Simulation summary

According to RPBE, CoSi2 (fluorite, C1), Σ11 (113)[1-10] symmetric tilt GB, Cl on Si site (one impurity atom per 0.94 nm²) (remark: not checked against measurements) has a min E_seg vs. substitutional solute in bulk CoSi2 (E_seg < 0: segregation favored) of -1.12 eV.
At the r²SCAN level, substitutional P on the Si site at the Si-terminated CoSi2(111)/Ru(0001) coincidence interface (substituting on the most compressed Si site, one solute atom per 0.86 nm², matched at 7:13 surface cells, rotated by 5.2°, Ru strained by 2% and 2%) (remark: not checked against measurements; an idealized interface, with no sites tried inside the Ru) shows a bulk-to-segregation-site energy difference for the solute, substitutional in bulk CoSi2 as reference (negative = exothermic segregation) of -0.12 eV.
At the r²SCAN level, Cu substituting for Si at the coincidence interface of Si-terminated CoSi2(111) with β-Si3N4(0001) (substituting on the most open Si site, one solute atom per 0.49 nm², matched at 4:1 surface cells, rotated by 0°, Si3N4 strained by -1.2% and -1.2%) (remark: not checked against measurements; an idealized interface, with no sites tried inside the Si3N4) shows a bulk-to-segregation-site energy difference for the solute, substitutional in bulk CoSi2 as reference (negative = exothermic segregation) of -0.17 eV.
At the r²SCAN level, S substituting for Co at the coincidence interface of Si-terminated CoSi2(111) with Ta-terminated WC-type TaN(0001) (substituting on the most compressed Co site, one solute atom per 0.86 nm², matched at 7:12 surface cells, rotated by 10.9°, TaN strained by -2.2% and -2.2%) (remark: not checked against measurements; an idealized interface, with no sites tried inside the TaN) shows a bulk-to-segregation-site energy difference for the solute, substitutional in bulk CoSi2 as reference (negative = exothermic segregation) of 0.65 eV.
According to r²SCAN, substitutional S on the Si site at the Si-terminated CoSi2(111)/Ti(0001) coincidence interface (substituting on the most open Si site, one solute atom per 0.86 nm², matched at 7:12 surface cells, rotated by 10.9°, Ti strained by -2.2% and -2.2%) (remark: not checked against measurements; an idealized interface, with no sites tried inside the Ti; the partner has distorted; the host has moments that may be an artifact; the interface was relaxed in a higher electronic state) has a bulk-to-segregation-site energy difference for the solute, substitutional in bulk CoSi2 as reference (negative = exothermic segregation) of 0.34 eV.